{"compound": "ordered Hf0.5Zr0.5Se1.5Te0.5", "space_group": "P3m1, no. 156", "system": "(0001) biaxial strain, ε = +1%", "method": "r2SCAN+rVV10", "volume [Å³ per atom]": 27}